Calculated properties

## BaTl2Te4 in #125
PET-OMAD-S (machine-learned potential) results
K0: 19 GPa